Calculated properties

crystal	symmetry	system	method	remark	result
tetragonal Cu4Te4Ti	I-42m	uniaxial strain ε = +0.75% along [110]	DFT (r2SCAN)	-	softest optical mode frequency at q = 0 (negative if unstable) 63.60 cm⁻¹; ε∞ (isotropic average) 11.82; orientationally averaged refractive index in the long-wavelength limit 3.439
Rb2HfBr4I2	C2/m	-	PET-OMat-S (machine-learned potential)	-	formation energy from the elements -1.65 eV/atom
tetragonal Al5IrTi	P4/mmm	-	DFT (LDA)	-	formation energy from the elements -0.56 eV/atom
orthorhombic I3Rb2Tl	Immm	(001) biaxial strain, ε = +1.5%	PET-OMat-S (machine-learned potential)	without LO-TO splitting	highest optical phonon frequency at Γ 68 cm⁻¹
monoclinic MoS8WZn2	P2	-	optB88-vdW	-	energy of mixing ΔE_mix (reference states: ZnMoS4 and ZnWS4, both in space group P2/c) -0.230 meV atom⁻¹
hexagonal CCsFO3Sr	P-6m2	-	vdW-DF2	doubtful	hole effective mass mh* harmonically averaged over directions 2.232 m0
orthorhombic ordered Mg0.75Cd0.25S	Cmmm	-	HSEsol	-	theoretical minimum direct energy gap 2.589 eV
monoclinic ordered Ta0.75Nb0.25Al	Pm	-	r2SCAN+rVV10	-	theoretical bandgap energy 0.00 eV
ZrTa2GaC2	P63mc	-	DFT (PBEsol)	without LO-TO splitting	highest optical phonon frequency at Γ 653 cm⁻¹
rhombohedral Ge2La2Se	R-3m	under 2 GPa	hybrid DFT (HSE06)	-	theoretical bandgap energy 0.00 eV
rhombohedral CGeSi6	R3m	uniaxial strain ε = +0.8% along [1-100]	DFT (PBEsol)	-	volume per atom 18.1 Å³/atom
tetragonal GeMg2Pt4Zr	P4/mmm	-	SevenNet-0 (machine-learned potential)	-	volume per atom 16.6 Å³/atom
ZrRhPtAu	Pmmm	-	optB86b-vdW	-	formation energy from the elements -0.81 eV/atom
orthorhombic Cd2InN4P	Pmn21	-	hybrid DFT (HSE06)	doubtful: it includes the strain energy of another functional's geometry	formation energy from the elements -0.08 eV/atom
tetragonal AuGaSe2	I-42d	using the AgGaSe2 cell parameters	PET-MAD-S 1.6 (machine-learned potential)	-	softest optical mode frequency at q = 0 (negative if unstable) -34.82 cm⁻¹
monoclinic Ag2PbS2Se2Si	C2	-	MGGAC	-	hole effective mass mh* harmonically averaged over directions 0.568 m0